First-principles data

| Compound | Space group | Case | Functional | Isomer shift against CaSnO3 or SnO2 (Sn) [mm/s] | Quadrupole splitting (Sn) [mm/s] | Field gradient Vzz (Sn) [×10²¹ V/m²] | Field gradient's asymmetry (Sn) |
|---|---|---|---|---|---|---|---|
| RbCrSn2Cl8 | P-1 | 119Sn Mössbauer parameters | r²SCAN+rVV10 | 4.06 | 0.96 | -11.5 | 0.23 |